formula & space group & system & measured & functional & result \\
\hline
La$_{2}$YScO$_{6}$ & Pm & - & - & GGA-PBE & bulk modulus 63 GPa \\
titanium(IV) oxide & P3$_{1}$21 & substitutional N on the O site, substitution level 1/18 & undoped TiO2 (phase not stated): band gap = 3.2 eV (bulk) & r²SCAN & calculated widest gap near the Fermi level 1.667 eV; calculated gap between filled and empty levels 1.096 eV \\